r2SCAN meta-GGA gives ZnNi$_{2}$Fe (space group Pmmm) an unscreened Drude plasma frequency ħω_p of 6.62 eV, a minimum unscreened plasma energy over polarizations of 5.88 eV, a lowest plasmon energy of 11.74 eV, a −Re(ε)/Im(ε) at a wavelength of 633 nm of 0.24, a percentage of solar radiation absorbed by an opaque slab of 34 % and a light transmittance τ$_{v}$ of a 10 nm layer of 22 %.
r2SCAN meta-GGA predicts that HgLa$_{2}$C$_{2}$ (space group C2/c) has an unscreened Drude plasma frequency ħω_p of 2.31 eV, a minimum unscreened plasma energy over polarizations of 2.11 eV, a lowest plasmon energy of 11.28 eV, a −Re(ε)/Im(ε) at a wavelength of 633 nm of 0.45, a percentage of solar radiation absorbed by an opaque slab of 45 % and a light transmittance τ$_{v}$ of a 10 nm layer of 43 %.
r2SCAN meta-GGA gives InPdZr (space group P6$_{3}$/mmc) an unscreened Drude plasma frequency ħω_p of 5.01 eV, a minimum unscreened plasma energy over polarizations of 3.00 eV, a lowest plasmon energy of 12.85 eV, a −Re(ε)/Im(ε) at a wavelength of 633 nm of 0.16, a percentage of solar radiation absorbed by an opaque slab of 41 % and a light transmittance τ$_{v}$ of a 10 nm layer of 26 %.
r2SCAN meta-GGA predicts that MgRhIn5 (space group P4/mmm) has an unscreened Drude plasma frequency ħω_p of 6.13 eV, a minimum unscreened plasma energy over polarizations of 5.86 eV, a lowest plasmon energy of 11.80 eV, a −Re(ε)/Im(ε) at a wavelength of 633 nm of 0.81, a percentage of solar radiation absorbed by an opaque slab of 25 % and a light transmittance τ$_{v}$ of a 10 nm layer of 17 %.
r2SCAN meta-GGA gives RhTa$_{5}$ (space group C2/m) an unscreened Drude plasma frequency ħω_p of 5.51 eV, a minimum unscreened plasma energy over polarizations of 4.81 eV, a lowest plasmon energy of 22.47 eV, a −Re(ε)/Im(ε) at a wavelength of 633 nm of 0.29, a percentage of solar radiation absorbed by an opaque slab of 34 % and a light transmittance τ$_{v}$ of a 10 nm layer of 17 %.
r2SCAN meta-GGA predicts that Ba3Zn2Si2 (space group C2/m) has an unscreened Drude plasma frequency ħω_p of 2.10 eV, a minimum unscreened plasma energy over polarizations of 1.53 eV, a lowest plasmon energy of 10.12 eV, a percentage of solar radiation absorbed by an opaque slab of 56 %, a light transmittance τ$_{v}$ of a 10 nm layer of 36 % and a width of the energy range where the principal components of Re ε differ in sign of 0.00 eV.
r2SCAN meta-GGA gives Ta2VPtN (space group P4/mmm) an unscreened Drude plasma frequency ħω_p of 3.87 eV, a minimum unscreened plasma energy over polarizations of 3.41 eV, a lowest plasmon energy of 14.07 eV, a percentage of solar radiation absorbed by an opaque slab of 44 %, a light transmittance τ$_{v}$ of a 10 nm layer of 19 % and a width of the energy range where the principal components of Re ε differ in sign of 0.00 eV.
r2SCAN meta-GGA predicts that Pd$_{2}$CuS$_{4}$ (space group Cmmm) has an unscreened Drude plasma frequency ħω_p of 2.42 eV, a minimum unscreened plasma energy over polarizations of 0.77 eV, a lowest plasmon energy of 20.49 eV, a percentage of solar radiation absorbed by an opaque slab of 45 %, a light transmittance τ$_{v}$ of a 10 nm layer of 23 % and a width of the energy range where the principal components of Re ε differ in sign of 0.41 eV.